DFT results

Q: What does HSEsol give for Ca2AuO2Cl (R-3m, #166)?
A: The calculated E_gap is 4.03 eV.

Q: What does r²SCAN give for BaCO3 (Imm2)?
A: The calculated E_gap is 4.76 eV.

Task: estimate the DD-PBE0 result for MgAl2GeN4 (I-42m, #121).
Answer: calculated E_gap 5.06 eV

Task: estimate the HSE06 result for Mg3SnSe4 (P4/mmm, #123).
Answer: calculated E_gap 0.00 eV